First-principles data

polar orthorhombic (Pca21) ZrO2 with La on 6.25% of the cation sites and W on 3.12% of the cation sites, stress-free, one quasi-random Zr29La2WO64 cell, uniform polarization reversal with oxygen crossing the cation planes, through Pbcm by r2SCAN (remark: the same calculation in r2SCAN+rVV10 missed its lab check; real films switch at far lower fields) -> ideal coercive field from the steepest point of the switching energy profile, forward 14.4 MV/cm, theoretical intrinsic coercivity from the steepest slope of the polarization-reversal path, backward 14.3 MV/cm
diffusion of the pair of substitutional Cu and a vacancy on Ru sites along the Σ9 (221)[1-10] symmetric tilt grain boundary in CsCl-type RuAl by PBEsol (remark: not checked against measurements) -> energy barrier to migration along [1-10] 1.89 eV, energy barrier to migration along [11-4] 3.11 eV, lowest activation energy for migration along the boundary minus that in the bulk -0.45 eV, migration barrier in the easiest direction minus the bulk's, plus the segregation energy -1.30 eV